{"formula": "CrPd2O6", "case": "nanosheet", "xc": "TASK", "largest atomic spin magnetic moment [Bohr magnetons]": 2.467}
{"formula": "Na3NpO4", "sg": "Fmmm", "xc": "HLE16", "largest atomic spin magnetic moment [Bohr magnetons]": 2.861}